Calculated properties

According to DFT (r2SCAN), substitutional yttrium on the aluminum site (Y_Al) in AuAl2 (space group #225) has a q_Bader(Y) of 1.68 e, an atomic magnetic moment of yttrium of 0 Bohr magnetons, a relaxation volume of 17.2 Å^3, a shortest Y-Au interatomic distance of 2.76 angstrom and a shortest Y-Al interatomic distance of 3.11 angstrom. According to r2SCAN+rVV10, one Y atom on a free-standing InSe monolayer missing one Se atom from its upper face (where it lands from above) has a QTAIM charge of Y of 1.54 e, a m_Hirshfeld(Y) of 0.42 Bohr magnetons, a total magnetization of 1 Bohr magnetons, a nearest-neighbor Y–Se distance of 2.80 angstrom and a nearest-neighbor Y–In distance of 2.98 angstrom.